Task: estimate the DFT (r2SCAN) result for orthorhombic MgO5Te2 (Pbcn).
Answer: calculated direct band gap 2.74 eV